Calculated properties

Compound & Space group & System & Method & Result & experiment \\
\hline
TiHfBa$_2$Se$_6$ & No. 25 & - & DFT-PBE & density 5.833 g/cm³; mean distance to the nearest neighbour 2.732 Å; lattice constant a 5.169 Å; lattice constant b 10.24 Å; lattice constant c 5.243 Å; mean distance from the Hf site to its 6 nearest neighbours 2.612 Å & - \\
Hf2ZrGeO8 & Cmmm & - & LAK & mean electron effective mass 0.78 m_e & - \\
Fe$_3$Mo$_5$Zr$_4$ & No. 12 & - & DFT-PBE & density of states within about 0.4 eV of the Fermi level 0.955 states/eV per atom; spin polarisation near the Fermi level 7.23 %; largest spin moment on one atom 1.725 μB & - \\
Zr$_2$HfGeS$_8$ & No. 25 & - & DFT (r2SCAN) & mean electron effective mass 0.41 m_e & - \\
ZnMg$_2$Cl$_6$ & No. 12 & +1% (001) biaxial strain & PBE+D3(BJ) & static dielectric constant 6.6 & - \\
In$_2$Sr & No. 194 & - & DFT-PBE & lattice constant a 5.098 Å; lattice constant c 8.147 Å; density 5.745 g/cm³; mean distance to the nearest neighbour 3.151 Å; shortest distance from In to its first shell of neighbours 3.036 Å; longest distance from In to its first shell of neighbours 3.804 Å & - \\
rutile germanium oxide & - & +1.6% biaxial strain in (001), no Poisson relaxation & HSE06@PBE & calculated band gap 3.53 eV & unstrained GeO2 (rutile, P42/mnm): band gap 4.6 eV \\
Pb2SnNbO6 & P4/mmm & - & DFT (LDA) & lattice constant a 4.043 Å; lattice constant c 8.071 Å; density 9.088 g/cm³; mean distance to the nearest neighbour 2.167 Å; shortest distance from O to its first shell of neighbours 1.966 Å; longest distance from O to its first shell of neighbours 2.069 Å & - \\